First-principles data

* iridium oxide IrO2 (space group P42/mnm), argon interstitial (Ar_i), lowest-energy site, Ar coordinated by 6 O and 6 Ir: DFT-r2SCAN shortest argon-oxygen distance 2.26 Å, shortest argon-iridium distance 2.36 Å, separation of the argon atom from the closest ideal Ar-neighboring oxygen lattice site 1.64 Å